triclinic C6H8Ag2N4O6S in P-1 by r²SCAN+rVV10 -> bulk modulus divided by modulus of rigidity 2.94, longitudinal speed of sound 3.88 km s⁻¹, vt 1.88 km s⁻¹, mean sound velocity vm 2.11 km s⁻¹, characteristic Debye temperature Θ 290 K, minimum lattice thermal conductivity 0.90 W m⁻¹ K⁻¹
monoclinic Na2LiAg3Cl6 in C2/m by DFT-r2SCAN -> conduction-band effective mass 0.39 mₑ
Na2HgZrSe4 in P2/m by r²SCAN+rVV10 -> me* along b 0.30 mₑ, electron effective mass at 14° from [101] 0.86 mₑ, electron effective mass at 14° from [10−1] 3.1 mₑ
triclinic C26H18Mn4N20O10 in P-1 by r²SCAN+rVV10 -> average Mn Bader charge 1.61 e, average C Bader charge 0.36 e, average O Bader charge -1.27 e, average N Bader charge -0.37 e, average H Bader charge 0.24 e